Calculated properties

Q: What does RPBE give for diffusion of the interstitial F along the (211) twin boundary in C11b MoSi2 (remark: not checked against measurements; some host atoms leave their sites in the lowest form)?
A: The segregation energy referenced to the identical defect in bulk MoSi2 (negative values favor segregation) is -2.82 eV.

Q: What does r2SCAN give for diffusion of the Si vacancy along the coincidence interface of tetragonal MoSi2(110) with Ta-terminated WC-type TaN(0001) (commensurate 4:9 interface supercell, rotated 0.1°, TaN strained 2.8%/2.5%) (remark: this method missed its lab check; an idealized interface)?
A: The segregation energy referenced to the identical defect in bulk MoSi2 (negative values favor segregation) is -1.43 eV.

Task: estimate the PBEsol result for diffusion of the interstitial N along the coincidence interface of tetragonal MoSi2(110) with β-Si3N4(0001) (commensurate 3:1 interface supercell, rotated 29.9°, Si3N4 strained 3.1%/2.8%) (remark: the same calculation in r2SCAN missed its lab check; an idealized interface).
Answer: segregation energy referenced to the identical defect in bulk MoSi2 (negative values favor segregation) -3.92 eV